Computed values

| Crystal | Space group | Case | Method | Remark | Result |
|---|---|---|---|---|---|
| CH2CH* → CH2* + CH* on Ru(10-15) | - | - | RPBE//rev-vdW-DF2 | not checked against measurements | reaction energy (each species adsorbed separately) -0.45 eV |
| CaF2 | Fm-3m | interstitial N, in the growth that favours it most, with chemical potentials relative to the elements of -1.03 eV for N | r2SCAN with HSE06 band edges | a lower state may be missing; an unsure finite-size correction; not checked against measurements | formation energy with Fermi level at valence band top (charge +3) 2.42 eV |
| Ge (germanium) | #227 | intrinsic stacking fault on (111), with 2×10²⁰ free electrons per cm³ | HSE06 on r2SCAN geometries | not checked against measurements | fault energy 67.5 mJ/m² |
| gaseous GaCl2(OH2) | - | name: aquadichlorogallium | ωB97M-V//ωB97X-D3(BJ) | - | change in the cation's energy on relaxing from the neutral's geometry -1.61 eV; change in the anion's energy on relaxing from the neutral's geometry (the anion is in loosely held pieces) -1.16 eV |